[HSE06] tetragonal La4PTe3 (space group #139): DOS near E_F (about ±0.2 eV) = 0.409 states/eV per atom